DFT results

jarosite-type KFe3(SeO4)2(OH)6; r²SCAN+U; field gradient Vzz (H) 3.79 ×10²¹ V/m²; field gradient's asymmetry (H) 0.07; quadrupole coupling size (H) 0.262 MHz; highest NQR line (H) 0.201 MHz; field gradient Vzz (Se) -3.54 ×10²¹ V/m²; field gradient's asymmetry (Se) 0.01
ScHfFeRu [#99]; r2SCAN meta-GGA; field gradient Vzz (Sc) 0.12 ×10²¹ V/m²; field gradient's asymmetry (Sc) 0.00; quadrupole coupling size (Sc) 0.620 MHz; highest NQR line (Sc) 0.133 MHz; field gradient Vzz (Hf) 6.12 ×10²¹ V/m²; field gradient's asymmetry (Hf) 0.00
CsCeNiS3 [#63]; r²SCAN+rVV10; field gradient Vzz (Cs) 6.77 ×10²¹ V/m²; field gradient's asymmetry (Cs) 0.61; quadrupole coupling size (Cs) 0.561 MHz; highest NQR line (Cs) 0.116 MHz; field gradient Vzz (Ni) -14.1 ×10²¹ V/m²; field gradient's asymmetry (Ni) 0.88
Na6PbO5 [#107]; r2SCAN meta-GGA; field gradient Vzz (Pb) 8.06 ×10²¹ V/m²; field gradient's asymmetry (Pb) 0.00